Relaxed structures from a DFT study of the reaction O-SiH(NMe2)2* + Me2NNH2 → O-SiH(NMe2)(NHNMe2)* + HNMe2 (co-reactant's ligand exchange; following O-H* + SiH(NMe2)3 → O-SiH(NMe2)2* + HNMe2; the grafted Si is bonded to one O of the surface) on α-cristobalite SiO2(101) with 4.9 single silanols per nm²

They can include metastable forms, forms that only their symmetry keeps from distorting, and reference structures, such as a clean host or a free molecule. Many lattices were held, and may come from another functional. Learned potentials proposed many of the starting structures, and made any amorphous part.

A slab (6 C, 36 H, 4 N, 64 O and 33 Si atoms), relaxed in r2SCAN+rVV10 with the first 40 atoms held:
143
Lattice="12.8567 0 0 -2.0524 12.6918 0 0 0 25" pbc="T T F"
H 7.08 2.814 6
H 3.353 5.987 6
H -0.375 9.16 6
H 8.755 12.333 6
H 1.73 0.184 6.474
H 10.859 3.357 6.474
H 7.132 6.53 6.474
H 3.405 9.703 6.474
O 5.86 1.102 7.332
O 2.133 4.275 7.332
O 11.262 7.448 7.332
O 7.535 10.621 7.332
Si 6.589 2.542 7.355
Si 2.862 5.715 7.355
Si -0.866 8.888 7.355
Si 8.264 12.061 7.355
Si 2.254 0.294 7.843
O 9.266 0.518 7.774
Si 11.383 3.467 7.843
O 5.539 3.691 7.774
Si 7.656 6.64 7.843
O 1.812 6.864 7.774
Si 3.929 9.813 7.843
O 10.942 10.037 7.774
O 0 2.816 7.898
O 9.129 5.989 7.898
O 5.402 9.162 7.898
O 1.675 12.335 7.898
Si 5.232 0.017 8.345
O 2.383 1.84 8.29
Si 1.505 3.19 8.345
O 11.512 5.013 8.29
Si 10.634 6.363 8.345
O 7.785 8.186 8.29
Si 6.907 9.536 8.345
O 4.058 11.358 8.29
O 7.806 2.577 8.414
O 4.078 5.75 8.414
O 0.351 8.923 8.414
O 9.48 12.096 8.414
Si 9.107 1.721 8.852
O 10.41 2.675 8.866
Si 5.376 4.892 8.86
O 6.682 5.844 8.866
Si 1.646 8.064 8.852
O 2.954 9.016 8.868
Si 10.78 11.239 8.851
O -0.773 12.193 8.867
O 5.29 0.667 9.813
O 1.543 3.831 9.824
O 10.7 6.998 9.819
O 6.878 10.141 9.854
O 1.401 7.493 10.342
O 8.926 1.16 10.357
O 5.177 4.331 10.366
O 10.569 10.681 10.351
Si 4.625 0.374 11.244
O 0.111 2.127 11.213
O 9.199 5.333 11.195
Si 10.007 6.738 11.243
O 1.814 11.636 11.187
Si 0.88 3.553 11.261
Si 6.293 9.893 11.346
O 5.498 8.486 11.372
O 9.001 7.958 11.54
O 3.563 1.553 11.56
O -0.151 4.741 11.615
O 5.299 11.101 11.775
Si 9.413 1.384 11.886
Si 5.647 4.513 11.91
Si 1.926 7.654 11.865
Si 11.092 10.859 11.873
O 3.385 6.998 12.007
O -0.282 10.251 12.036
O 10.881 0.76 12.131
O 7.134 3.911 12.119
O 9.535 2.951 12.268
Si 8.673 4.315 12.349
O 2.061 9.211 12.289
Si 1.263 10.616 12.328
O -1.653 12.419 12.296
O 5.78 0.427 12.369
Si 12.432 1.114 12.367
O 2.04 3.553 12.393
O 5.735 6.055 12.361
O 11.15 6.729 12.387
O 7.503 9.892 12.422
Si 4.883 7.438 12.46
Si 3.353 2.664 12.719
Si 8.831 9.026 12.749
O 4.627 3.65 12.84
Si -0.384 5.873 12.751
O 0.882 6.876 12.837
O 10.079 10.055 12.84
Si 5.053 12.305 12.831
O 8.367 0.627 12.851
O -0.203 1.834 13.819
O 8.869 5.043 13.8
O 1.502 11.34 13.766
O 4.866 8.029 13.941
H 3.164 0.9 14.034
H 0.708 1.809 14.147
O 3.027 1.857 14.111
H 9.778 5.061 14.135
H 8.56 7.27 14.1
O -0.716 5.15 14.175
O 8.715 8.223 14.153
H -0.452 4.224 14.257
O 4.792 11.807 14.324
H 5.398 8.786 14.417
H 2.123 10.804 14.374
H 5.843 1.381 14.714
H 7.17 11.173 14.693
H 3.338 9.057 15.136
H 0.465 9.597 15.1
N 3.046 9.969 15.515
H 2.247 12.535 15.537
H 1.251 8.059 15.553
N 5.798 9.815 15.58
H 7.907 9.824 15.571
C 7.082 10.537 15.573
Si 4.449 11.039 15.73
C 5.743 1.277 15.791
C 0.916 9.044 15.923
N 3.062 12.677 16.131
H 6.736 1.311 16.248
H 5.145 2.11 16.17
N 2.015 9.806 16.51
H 7.183 11.173 16.47
H 6.714 8.204 16.57
H 4.952 8.215 16.668
H 0.155 8.884 16.69
C 5.838 8.851 16.683
H 4.927 11.534 17.058
C 4.666 0.017 17.533
H 2.84 8.076 17.456
H 4.028 0.887 17.717
C 2.516 9.105 17.686
H 5.907 9.344 17.667
H 2.067 11.794 17.753
H 3.361 9.652 18.113
H 5.547 0.085 18.177
H 1.718 9.058 18.431

A slab (6 C, 36 H, 4 N, 64 O and 33 Si atoms), relaxed in r2SCAN+rVV10 with the first 40 atoms held:
143
Lattice="12.8567 0 0 -2.0524 12.6918 0 0 0 25" pbc="T T F"
H 7.08 2.814 6
H 3.353 5.987 6
H -0.375 9.16 6
H 8.755 12.333 6
H 1.73 0.184 6.474
H 10.859 3.357 6.474
H 7.132 6.53 6.474
H 3.405 9.703 6.474
O 5.86 1.102 7.332
O 2.133 4.275 7.332
O 11.262 7.448 7.332
O 7.535 10.621 7.332
Si 6.589 2.542 7.355
Si 2.862 5.715 7.355
Si -0.866 8.888 7.355
Si 8.264 12.061 7.355
Si 2.254 0.294 7.843
O 9.266 0.518 7.774
Si 11.383 3.467 7.843
O 5.539 3.691 7.774
Si 7.656 6.64 7.843
O 1.812 6.864 7.774
Si 3.929 9.813 7.843
O 10.942 10.037 7.774
O 0 2.816 7.898
O 9.129 5.989 7.898
O 5.402 9.162 7.898
O 1.675 12.335 7.898
Si 5.232 0.017 8.345
O 2.383 1.84 8.29
Si 1.505 3.19 8.345
O 11.512 5.013 8.29
Si 10.634 6.363 8.345
O 7.785 8.186 8.29
Si 6.907 9.536 8.345
O 4.058 11.358 8.29
O 7.806 2.577 8.414
O 4.078 5.75 8.414
O 0.351 8.923 8.414
O 9.48 12.096 8.414
Si 1.647 8.063 8.849
Si 9.108 1.72 8.856
O 10.408 2.677 8.866
Si 5.378 4.894 8.851
O 6.681 5.85 8.865
O 2.954 9.016 8.868
Si 10.78 11.238 8.852
O -0.774 12.193 8.867
O 5.224 0.656 9.828
O 1.534 3.843 9.815
O 10.695 7.006 9.817
O 6.915 10.157 9.842
O 1.42 7.464 10.331
O 10.567 10.662 10.344
O 8.942 1.161 10.367
O 5.198 4.325 10.352
O 0.111 2.142 11.223
O 9.207 5.342 11.202
Si 10.007 6.752 11.244
Si 4.587 0.427 11.297
Si 0.874 3.573 11.255
O 5.456 8.543 11.317
Si 6.286 9.932 11.312
O 1.767 11.692 11.292
O 8.989 7.963 11.546
O -0.173 4.761 11.587
O 3.578 1.637 11.657
O 5.305 11.16 11.684
Si 9.432 1.384 11.897
Si 5.673 4.554 11.881
Si 1.929 7.652 11.853
Si 11.091 10.848 11.867
O 3.394 6.999 12.036
O -0.296 10.215 12.04
O 7.145 3.933 12.138
O 10.901 0.773 12.161
O 2.078 9.213 12.233
O 9.538 2.953 12.276
O 5.803 6.117 12.266
O -1.644 12.41 12.263
O 5.797 0.47 12.371
Si 12.463 1.112 12.377
O 2.026 3.615 12.379
Si 8.691 4.323 12.355
O 11.148 6.752 12.391
Si 4.903 7.457 12.388
O 7.461 9.897 12.428
Si 1.242 10.597 12.375
Si -0.386 5.883 12.736
Si 8.802 9.041 12.742
Si 3.353 2.775 12.8
O 4.629 3.788 12.846
O 0.886 6.879 12.828
O 10.048 10.07 12.832
Si 5.054 12.32 12.784
O 8.384 0.621 12.866
O -0.132 1.803 13.834
O 8.905 5.045 13.811
O 4.928 8.047 13.895
O 1.436 11.198 13.856
H 9.819 5.035 14.136
H 8.636 7.279 14.1
O 8.63 8.245 14.148
H 0.78 1.751 14.164
O -0.726 5.152 14.156
H 5.617 8.656 14.241
O 4.792 11.688 14.238
O 3.072 2.157 14.253
H -0.382 4.257 14.271
H 6.443 2.623 14.361
H 2.105 10.762 14.435
H 3.82 2.316 14.944
H 7.292 11.495 14.854
H 3.309 8.932 15.222
H 6.326 1.209 15.42
C 6.318 2.299 15.396
H 8.221 10.121 15.476
N 3.241 9.866 15.643
Si 4.673 10.847 15.617
N 6.137 9.921 15.686
C 7.35 10.754 15.654
H 4.997 3.784 15.827
H 0.636 10.21 15.834
N 5.029 2.772 15.905
H 7.165 2.668 15.991
H 1.031 8.487 16.076
H 7.172 8.248 16.39
C 1.08 9.496 16.525
H 5.418 8.177 16.624
H 7.503 11.281 16.608
C 6.287 8.836 16.654
H 4.526 11.805 16.735
N 2.449 9.885 16.843
H 4.75 1.287 17.345
C 4.796 2.377 17.292
H 0.5 9.49 17.449
H 3.074 7.95 17.497
H 3.839 2.778 17.633
H 6.42 9.202 17.684
C 3.004 8.996 17.851
H 5.591 2.72 17.97
H 4 9.337 18.139
H 2.362 9.02 18.734

A slab (6 C, 36 H, 4 N, 64 O and 33 Si atoms), relaxed in r2SCAN+rVV10 with the first 40 atoms held:
143
Lattice="12.8567 0 0 -2.0524 12.6918 0 0 0 25" pbc="T T F"
H 7.08 2.814 6
H 3.353 5.987 6
H -0.375 9.16 6
H 8.755 12.333 6
H 1.73 0.184 6.474
H 10.859 3.357 6.474
H 7.132 6.53 6.474
H 3.405 9.703 6.474
O 5.86 1.102 7.332
O 2.133 4.275 7.332
O 11.262 7.448 7.332
O 7.535 10.621 7.332
Si 6.589 2.542 7.355
Si 2.862 5.715 7.355
Si -0.866 8.888 7.355
Si 8.264 12.061 7.355
Si 2.254 0.294 7.843
O 9.266 0.518 7.774
Si 11.383 3.467 7.843
O 5.539 3.691 7.774
Si 7.656 6.64 7.843
O 1.812 6.864 7.774
Si 3.929 9.813 7.843
O 10.942 10.037 7.774
O 0 2.816 7.898
O 9.129 5.989 7.898
O 5.402 9.162 7.898
O 1.675 12.335 7.898
Si 5.232 0.017 8.345
O 2.383 1.84 8.29
Si 1.505 3.19 8.345
O 11.512 5.013 8.29
Si 10.634 6.363 8.345
O 7.785 8.186 8.29
Si 6.907 9.536 8.345
O 4.058 11.358 8.29
O 7.806 2.577 8.414
O 4.078 5.75 8.414
O 0.351 8.923 8.414
O 9.48 12.096 8.414
Si 1.647 8.063 8.849
Si 9.109 1.721 8.855
O 10.408 2.679 8.865
Si 5.377 4.892 8.857
O 6.681 5.848 8.864
O 2.953 9.017 8.867
Si 10.781 11.238 8.852
O -0.773 12.193 8.866
O 5.219 0.652 9.831
O 1.525 3.868 9.8
O 10.697 7.005 9.817
O 6.909 10.156 9.843
O 1.421 7.466 10.332
O 10.579 10.665 10.347
O 8.952 1.16 10.366
O 5.191 4.326 10.361
O 0.127 2.158 11.214
Si 0.868 3.601 11.239
O 9.192 5.356 11.201
Si 10.001 6.76 11.241
Si 4.585 0.435 11.303
O 5.453 8.535 11.314
Si 6.28 9.926 11.311
O 1.76 11.703 11.315
O 8.991 7.981 11.53
O -0.192 4.775 11.575
O 3.578 1.645 11.662
O 5.299 11.154 11.691
Si 9.443 1.398 11.894
Si 5.663 4.544 11.897
Si 1.923 7.655 11.857
Si 11.09 10.863 11.873
O 7.14 3.931 12.139
O 3.387 7.004 12.05
O -0.301 10.229 12.075
O 10.914 0.799 12.172
O 2.073 9.217 12.235
O 9.539 2.968 12.263
O 2.042 3.675 12.335
O 5.788 6.11 12.278
O -1.641 12.427 12.257
O 5.801 0.474 12.374
Si 12.479 1.137 12.377
Si 8.682 4.331 12.354
O 11.136 6.76 12.395
Si 4.899 7.456 12.394
O 7.453 9.893 12.429
Si 1.242 10.601 12.392
Si -0.399 5.889 12.734
Si 8.802 9.048 12.735
Si 3.327 2.793 12.793
O 0.874 6.886 12.828
O 10.036 10.09 12.831
Si 5.063 12.327 12.78
O 8.394 0.626 12.856
O 4.63 3.767 12.867
O -0.092 1.834 13.825
O 8.899 5.051 13.81
O 4.936 8.066 13.894
O 1.459 11.182 13.883
H 0.841 1.836 14.108
H 9.811 5.032 14.14
H 8.649 7.274 14.083
O 8.644 8.24 14.137
O 2.915 2.169 14.21
O -0.732 5.149 14.15
H 5.646 8.662 14.222
O 4.809 11.719 14.247
H -0.394 4.25 14.255
H 2.142 10.743 14.441
H 7.351 11.505 14.756
H 5.96 1.486 14.895
H 3.545 2.19 15.038
H 3.363 8.967 15.26
H 6.055 3.18 15.387
H 8.305 10.168 15.418
N 6.225 9.934 15.628
C 7.422 10.789 15.576
Si 4.761 10.864 15.622
C 5.859 2.167 15.742
N 3.319 9.899 15.69
H 4.205 0.024 16.014
H 0.746 10.37 15.996
H 1.054 8.623 16.159
N 4.488 2.079 16.25
H 7.302 8.297 16.352
H 6.607 1.892 16.498
H 7.564 11.346 16.516
H 5.553 8.185 16.593
C 6.405 8.866 16.611
C 1.176 9.608 16.644
C 4.167 0.766 16.815
H 4.686 11.802 16.762
H 4.333 2.802 16.945
N 2.575 9.913 16.92
H 3.15 0.781 17.211
H 3.146 7.931 17.468
H 4.861 0.458 17.606
H 6.531 9.25 17.637
H 0.631 9.597 17.59
C 3.126 8.96 17.871
H 4.142 9.251 18.142
H 2.511 8.967 18.774

A slab (6 C, 36 H, 4 N, 64 O and 33 Si atoms), relaxed in r2SCAN+rVV10 with the first 40 atoms held:
143
Lattice="12.8567 0 0 -2.0524 12.6918 0 0 0 25" pbc="T T F"
H 7.08 2.814 6
H 3.353 5.987 6
H -0.375 9.16 6
H 8.755 12.333 6
H 1.73 0.184 6.474
H 10.859 3.357 6.474
H 7.132 6.53 6.474
H 3.405 9.703 6.474
O 5.86 1.102 7.332
O 2.133 4.275 7.332
O 11.262 7.448 7.332
O 7.535 10.621 7.332
Si 6.589 2.542 7.355
Si 2.862 5.715 7.355
Si -0.866 8.888 7.355
Si 8.264 12.061 7.355
Si 2.254 0.295 7.843
O 9.267 0.518 7.774
Si 11.383 3.467 7.843
O 5.539 3.691 7.774
Si 7.656 6.64 7.843
O 1.812 6.864 7.774
Si 3.929 9.813 7.843
O 10.941 10.037 7.774
O 0 2.816 7.898
O 9.129 5.989 7.898
O 5.402 9.162 7.898
O 1.675 12.335 7.898
Si 5.232 0.017 8.345
O 2.383 1.84 8.29
Si 1.505 3.19 8.345
O 11.512 5.013 8.29
Si 10.634 6.363 8.345
O 7.785 8.186 8.29
Si 6.907 9.536 8.345
O 4.058 11.358 8.29
O 7.806 2.577 8.414
O 4.078 5.75 8.414
O 0.351 8.923 8.414
O 9.481 12.096 8.414
Si 9.1 1.721 8.841
Si 5.38 4.89 8.849
O 10.409 2.669 8.868
O 6.679 5.851 8.864
Si 1.651 8.063 8.859
O 2.955 9.019 8.866
Si 10.778 11.243 8.854
O -0.769 12.187 8.868
O 5.217 0.63 9.844
O 1.585 3.832 9.819
O 10.683 7.004 9.824
O 6.944 10.161 9.831
O 8.839 1.146 10.323
O 5.216 4.278 10.334
O 1.458 7.494 10.363
O 10.549 10.723 10.371
O 0.189 2.084 11.165
O 9.242 5.308 11.21
Si 4.632 0.379 11.329
Si 0.937 3.521 11.257
Si 10.037 6.718 11.267
O 5.494 8.507 11.266
Si 6.297 9.911 11.284
O 1.846 11.627 11.361
O -0.133 4.694 11.574
O 9.024 7.921 11.631
O 5.304 11.131 11.629
O 3.604 1.556 11.737
Si 9.436 1.334 11.811
O 10.902 0.672 11.869
Si 5.716 4.498 11.858
Si 1.946 7.643 11.903
Si 11.068 10.875 11.895
O -0.315 10.251 12.031
O 7.19 3.879 12.11
O 3.432 7.043 12.101
O 9.592 2.891 12.214
O 5.846 6.072 12.189
Si 12.391 1.13 12.301
Si 8.737 4.256 12.341
O 5.855 0.429 12.393
O 2.071 3.551 12.402
O 11.199 6.696 12.392
Si 4.977 7.422 12.36
O 2.024 9.189 12.361
O 7.471 9.908 12.399
Si 1.216 10.588 12.439
O -1.692 12.418 12.413
Si -0.349 5.8 12.735
O 8.453 0.567 12.837
Si 3.409 2.738 12.846
O 4.676 3.749 12.829
O 0.922 6.798 12.838
Si 8.787 9.048 12.766
Si 5.124 12.269 12.76
O 10.051 10.057 12.864
O 12.422 1.975 13.679
O 8.971 4.928 13.814
O 5.16 8.015 13.862
O 1.222 11.218 13.922
H -0.492 4.064 14.099
H 9.892 4.91 14.119
O -0.686 5.017 14.128
H 6.065 8.191 14.152
O 8.469 8.335 14.197
O 4.939 11.553 14.189
H 8.734 7.411 14.286
O 3.298 2.2 14.352
H -0.673 12.439 14.407
H 2.635 1.522 14.642
H 5.866 1.476 14.59
H 12.605 1.473 14.555
H 1.997 11.239 14.556
H 3.599 9.225 15.056
N 1.54 0.26 15.272
H 7.142 2.481 15.299
H 10.088 11.587 15.26
C 6.32 1.789 15.529
N 0.271 0.662 15.799
H 1.973 9.223 15.756
Si 4.623 11.731 15.771
C 3.001 9.574 15.9
H -0.059 12.291 15.907
N 3.018 11.045 15.969
H 5.551 2.34 16.084
C 10.232 12.209 16.145
N 6.807 0.646 16.287
H 9.257 12.57 16.483
H 1.108 2.397 16.593
H 5.578 10.923 16.568
H 3.396 9.117 16.818
C 0.499 1.556 16.927
H 10.689 11.6 16.941
H 1.243 11.104 17.085
C 2.257 11.523 17.121
H 2.194 12.614 17.108
H 12.395 1.922 17.291
H 8.184 1.738 17.444
C 7.368 1.01 17.57
H 1.018 1.041 17.751
H 7.77 0.132 18.082
H 2.695 11.208 18.082
H 6.615 1.472 18.226

A slab (6 C, 36 H, 4 N, 64 O and 33 Si atoms), relaxed in r2SCAN+rVV10 with the first 40 atoms held:
143
Lattice="12.8567 0 0 -2.0524 12.6918 0 0 0 25" pbc="T T F"
H 7.08 2.814 6
H 3.353 5.987 6
H -0.375 9.16 6
H 8.755 12.333 6
H 1.73 0.184 6.474
H 10.859 3.357 6.474
H 7.132 6.53 6.474
H 3.405 9.703 6.474
O 5.86 1.102 7.332
O 2.133 4.275 7.332
O 11.262 7.448 7.332
O 7.535 10.621 7.332
Si 6.589 2.542 7.355
Si 2.862 5.715 7.355
Si -0.866 8.888 7.355
Si 8.264 12.061 7.355
Si 2.254 0.295 7.843
O 9.267 0.518 7.774
Si 11.383 3.467 7.843
O 5.539 3.691 7.774
Si 7.656 6.64 7.843
O 1.812 6.864 7.774
Si 3.929 9.813 7.843
O 10.941 10.037 7.774
O 0 2.816 7.898
O 9.129 5.989 7.898
O 5.402 9.162 7.898
O 1.675 12.335 7.898
Si 5.232 0.017 8.345
O 2.383 1.84 8.29
Si 1.505 3.19 8.345
O 11.512 5.013 8.29
Si 10.634 6.363 8.345
O 7.785 8.186 8.29
Si 6.907 9.536 8.345
O 4.058 11.358 8.29
O 7.806 2.577 8.414
O 4.078 5.75 8.414
O 0.351 8.923 8.414
O 9.481 12.096 8.414
Si 9.102 1.721 8.839
Si 5.381 4.891 8.842
O 10.409 2.67 8.867
O 6.678 5.853 8.864
Si 1.651 8.064 8.862
O 2.954 9.021 8.866
Si 10.775 11.241 8.853
O -0.768 12.183 8.868
O 5.234 0.63 9.836
O 1.605 3.811 9.831
O 10.696 7.004 9.823
O 6.892 10.187 9.831
O 8.852 1.137 10.321
O 5.225 4.26 10.319
O 1.48 7.493 10.369
O 10.511 10.706 10.355
O 0.241 2.05 11.19
O 9.273 5.284 11.191
Si 4.655 0.38 11.319
Si 0.97 3.491 11.277
Si 10.061 6.697 11.265
O 5.511 8.504 11.27
Si 6.303 9.913 11.308
O 1.892 11.623 11.386
O -0.099 4.666 11.588
O 9.032 7.881 11.639
O 3.629 1.564 11.704
O 10.945 0.655 11.843
Si 9.486 1.32 11.794
Si 5.75 4.488 11.829
O 5.298 11.084 11.79
Si 1.964 7.639 11.912
O -0.297 10.209 11.892
Si 11.082 10.844 11.863
O 7.219 3.859 12.084
O 3.456 7.048 12.123
O 9.629 2.877 12.202
O 5.876 6.061 12.15
Si 12.434 1.091 12.324
Si 8.767 4.235 12.322
O 5.89 0.485 12.364
O 2.098 3.529 12.441
O 11.224 6.668 12.389
Si 5.01 7.406 12.357
O 2.031 9.185 12.376
O 7.519 9.905 12.375
Si 1.19 10.572 12.413
O -1.665 12.371 12.395
Si -0.323 5.776 12.742
O 8.503 0.562 12.83
Si 3.452 2.726 12.826
O 4.713 3.745 12.811
O 0.945 6.78 12.84
Si 8.815 9.026 12.757
Si 5.133 12.323 12.81
O 10.104 9.999 12.851
O 12.447 1.902 13.711
O 8.984 4.902 13.8
O 5.252 7.966 13.863
O 1.082 11.188 13.895
H -0.468 4.042 14.115
H 9.902 4.882 14.114
O -0.664 4.996 14.135
H 6.174 8.085 14.132
H 6.723 1.948 14.156
O 8.458 8.328 14.19
O 3.308 2.125 14.32
H 8.779 7.426 14.315
O 4.88 11.845 14.334
H 12.544 1.329 14.616
H 1.828 11.148 14.569
H 4.085 1.656 14.717
H 4.083 9.546 14.98
H 10.22 11.417 15.031
H -0.524 12.247 15.017
C 6.49 2.146 15.2
H 6.005 3.126 15.241
H 1.859 1.09 15.326
H 2.507 8.972 15.522
N 1.423 0.264 15.747
N 5.564 1.134 15.748
Si 4.122 12.188 15.728
N 0 0.573 15.826
H 7.428 2.207 15.773
C 3.345 9.631 15.774
N 2.85 11.015 15.894
C 10.063 12.011 15.934
H 8.998 12.237 16.023
H 3.791 9.275 16.713
H 10.393 11.435 16.809
H 5.118 12.031 16.824
H 0.377 2.338 16.873
H 1.154 10.281 16.869
H 1.282 12.025 16.904
C -0.201 1.42 16.997
H 4.525 2.509 16.956
C 1.864 11.107 16.977
C 5.114 1.594 17.074
H 11.597 1.676 17.07
H 4.486 0.851 17.562
H 5.965 1.818 17.734
H 0.128 0.91 17.911
H 2.327 11.024 17.972

A slab (6 C, 36 H, 4 N, 64 O and 33 Si atoms), relaxed in r2SCAN+rVV10 with the first 40 atoms held:
143
Lattice="12.8567 0 0 -2.0524 12.6918 0 0 0 25" pbc="T T F"
H 7.08 2.814 6
H 3.353 5.987 6
H -0.375 9.16 6
H 8.755 12.333 6
H 1.73 0.184 6.474
H 10.859 3.357 6.474
H 7.132 6.53 6.474
H 3.405 9.703 6.474
O 5.86 1.102 7.332
O 2.133 4.275 7.332
O 11.262 7.448 7.332
O 7.535 10.621 7.332
Si 6.589 2.542 7.355
Si 2.862 5.715 7.355
Si -0.866 8.888 7.355
Si 8.264 12.061 7.355
Si 2.254 0.295 7.843
O 9.267 0.518 7.774
Si 11.383 3.467 7.843
O 5.539 3.691 7.774
Si 7.656 6.64 7.843
O 1.812 6.864 7.774
Si 3.929 9.813 7.843
O 10.941 10.037 7.774
O 0 2.816 7.898
O 9.129 5.989 7.898
O 5.402 9.162 7.898
O 1.675 12.335 7.898
Si 5.232 0.017 8.345
O 2.383 1.84 8.29
Si 1.505 3.19 8.345
O 11.512 5.013 8.29
Si 10.634 6.363 8.345
O 7.785 8.186 8.29
Si 6.907 9.536 8.345
O 4.058 11.358 8.29
O 7.806 2.577 8.414
O 4.078 5.75 8.414
O 0.351 8.923 8.414
O 9.481 12.096 8.414
Si 9.102 1.722 8.838
O 10.409 2.671 8.868
Si 5.379 4.889 8.854
O 6.68 5.849 8.866
Si 1.651 8.067 8.863
O 2.958 9.017 8.865
Si 10.776 11.24 8.854
O -0.771 12.187 8.867
O 5.28 0.648 9.826
O 1.569 3.813 9.829
O 10.674 6.996 9.829
O 6.909 10.164 9.835
O 8.856 1.135 10.319
O 5.208 4.287 10.345
O 1.462 7.536 10.383
O 10.524 10.698 10.355
O 0.144 2.112 11.229
O 9.221 5.306 11.218
O 1.825 11.611 11.21
Si 4.619 0.358 11.265
Si 0.925 3.529 11.277
Si 10.017 6.717 11.269
O 5.517 8.483 11.295
Si 6.287 9.906 11.299
O 3.576 1.545 11.599
O -0.103 4.736 11.591
O 8.998 7.916 11.63
O 5.27 11.098 11.689
Si 9.418 1.33 11.815
Si 5.684 4.48 11.881
Si 1.926 7.707 11.931
Si 11.059 10.87 11.875
O 10.874 0.661 11.953
O -0.321 10.242 11.975
O 7.168 3.884 12.136
O 3.406 7.1 12.15
O 9.566 2.887 12.219
O 5.777 6.045 12.256
O -1.693 12.413 12.349
O 5.784 0.394 12.393
Si 12.383 1.114 12.351
O 2.075 3.531 12.413
Si 8.718 4.257 12.351
O 11.172 6.697 12.403
Si 4.962 7.43 12.404
O 2.007 9.253 12.403
O 7.479 9.935 12.394
Si 1.19 10.655 12.368
Si -0.354 5.837 12.749
O 8.392 0.583 12.82
Si 3.396 2.656 12.771
O 4.657 3.673 12.831
Si 8.783 9.055 12.76
Si 5.071 12.269 12.782
O 0.891 6.864 12.857
O 10.062 10.037 12.85
O 12.441 1.9 13.759
O 8.97 4.914 13.828
O 1.227 11.472 13.759
O 5.168 8.04 13.896
H -0.423 4.114 14.148
H 9.901 4.928 14.101
O -0.686 5.05 14.142
H 3.027 0.972 14.153
O 3.251 1.914 14.203
H 6.08 8.193 14.179
O 8.436 8.354 14.192
H 8.75 7.452 14.321
O 4.911 11.644 14.256
H 11.942 1.442 14.538
H 6.24 1.648 14.508
H 1.934 11.329 14.476
H 8.096 12.075 14.493
H 9.284 1.563 14.985
H 3.501 9.209 15.082
H 9.625 11.536 15.238
C 8.704 12.096 15.4
H 1.784 9.232 15.518
C 6.28 1.871 15.575
N 11.093 0.792 15.716
H 7.091 2.595 15.741
H 5.331 2.356 15.835
C 2.78 9.583 15.812
N 2.797 11.055 15.843
Si 4.401 11.761 15.794
C 9.891 1.607 15.892
H 10.18 2.645 16.077
H 8.134 11.627 16.217
N 6.504 0.669 16.362
H 0.836 11.248 16.574
H 9.282 1.24 16.733
H 5.287 10.936 16.651
H 3.02 9.154 16.794
C 1.847 11.585 16.826
H 1.857 12.677 16.802
N 11.945 0.804 16.868
H 12.386 1.719 16.906
H 11.368 0.714 17.709
C 6.542 0.926 17.788
H 2.072 11.249 17.849
H 7.322 1.664 18.028
H 5.588 1.325 18.162
H 6.765 0.009 18.342
